Computed values

Within HSE06-D3(BJ)//r²SCAN+rVV10, a neutral O atom on As's site in clean (2×2)-reconstructed GaAs(111)A surface (A = 1.66 nm² per surface cell) (remark: r2SCAN+rVV10 missed its lab check; includes a rearrangement of the surface) is found to have a segregation energy from the sixth atomic layer to the second atomic layer (a fourfold site), negative if favourable of -0.28 eV, a ΔE_seg(6→2, 3-fold site), negative = favourable of -1.23 eV and a ΔE(6→4), negative when favorable of 0.00 eV.